Simulation summary

1. NbSn4S6Se4 (space group P3m1): HISS density of states within about 0.4 eV of the Fermi level 0.129 states/eV per atom
2. monoclinic Ge3AsP2 (space group C2/m): r2SCAN+D3(BJ) energy of formation -0.03 eV/atom
3. tetragonal ZrNi2Si2 (space group I4/mmm), vanadium at the Si position, 1 of 10 replaced: HSE06 density of states within about 0.4 eV of the Fermi level 0.416 states/eV per atom
4. tetragonal WRh2Cu (space group I4/mmm): MS1 calculated band gap 0.00 eV
5. cubic PdIn2(111) (space group Fm-3m), film thickness 18.3 Å: HISS calculated band gap 0.00 eV
6. orthorhombic Nb12Al3Sn (space group Pmmm), neutral Nb vacancy (site 3 of 5), 32 atoms per supercell: r2SCAN density of states within about 0.4 eV of the Fermi level 1.056 states/eV per atom
7. tetragonal HfPtNiZn (space group I-4m2): PBEsol lowest optical phonon at the zone centre (negative if imaginary) 129.4 cm⁻¹
8. tetragonal FeGaAl(110) (space group I4mm), film thickness 10.7 Å: LDA (remark: doubtful) work function 4.61 eV
9. NdAlSi2 (space group P-3m1): HSE12 calculated band gap 0.00 eV
10. tetragonal BaScAu (space group P4/nmm), Zr at the Sc position, 1 of 8 replaced: r2SCAN lattice constant a 4.885 Å, lattice constant c 7.590 Å, mean distance from the doped site to its 4 nearest neighbours 2.775 Å, change in volume per atom 0.051 %
11. SiBiTe3, 2D sheet: r2SCAN lattice constant a 7.333 Å, height between the outermost atoms 3.974 Å
12. rhombohedral CoPd3Ni3(11-20) (space group R3m), film thickness 6.5 Å: PBEsol work function 4.68 eV
13. AlB2-type yttrium diboride, Cd at the Y position, 1 of 8 replaced: PET-OMAD-S (machine-learned potential) substitution energy 3.10 eV
14. monoclinic Se2O (space group C2): r2SCAN+rVV10 onset of strong absorption (10 per μm) 2.093 eV, reflectance at 589 nm 37.81 %, extinction coefficient at 589 nm 0.508, refractive index at 193 nm 1.382, extinction coefficient at 193 nm 1.719
15. In7GaSe8, neutral In vacancy (site 3 of 3) in a sheet, 32-atom cell, μi = μi(pure element): r2SCAN defect formation energy 2.78 eV
16. monoclinic Ag4CuNiAl2Te8 (space group C2): SOGGA (remark: doubtful: it includes the strain energy of another functional's geometry) energy of formation -0.06 eV/atom